Computed values

Zn3PrBi2 intermetallic in P-3m1, #164, ε_biax = +1.2% in the (0001) plane | PET-OMat-S (machine-learned potential) | volume: 24.5 Å³ per atom
Cd3MgSe2Te2 in Cmmm, #65 | optB88-vdW (remark: doubtful: it includes the strain energy of another functional's geometry) | formation energy: -0.56 eV per atom
vanadium molybdenum boride VMoB3 in Amm2, #38, Amm2 ordering, 56% unlike pairs | HSE12s (remark: doubtful: it includes the strain energy of another functional's geometry) | energy relative to the C2/m order: -5.148 meV/atom
Fe5Co2Ni intermetallic in I4/mmm, #139, ε_biax = +2% in the (001) plane | PBEsol+DMFT | theoretical band gap: 0.00 eV
aluminum copper indium oxide Al2CuInO5 in P3m1, #156, cell parameters taken from Sc2CuInO5 | r2SCAN+rVV10 | density of states within about 0.2 eV of the Fermi level: 0.324 states/eV per atom | largest spin moment on one atom: 0.103 μB
Cu2ZnGeSTe3 in Cm, +1.2% biaxial strain in the (001) plane | r²SCAN | lattice constant a: 8.328 Å | lattice constant b: 8.403 Å | lattice constant c: 7.048 Å | density: 5.635 g/cm³ | mean distance to the nearest neighbour: 2.412 Å | shortest distance from Cu to its first shell of neighbours: 2.280 Å
TbSF in P4/nmm | MS-B86bl (remark: doubtful: the cells may be in different spin or electronic states, so their differences needn't come from the stated change) | density of states within about 0.2 eV of the Fermi level: 1.689 states/eV per atom
Sc6AsN5 in P31m, +0.5% biaxial strain in the (0001) plane | PET-MAD-S 1.6 (machine-learned potential) | volume: 15.8 Å³ per atom